CsTl$_3$Cd$_2$Ti$_2$O$_8$ (P$\bar{4}$); DFT-r2SCAN (remark: doubtful: the cell and its end members may not have kept one structure); mixing energy relative to Cs$_2$CdTiO$_4$ and Tl$_2$CdTiO$_4$ in the I$\bar{4}$ structure: 1.364 meV/atom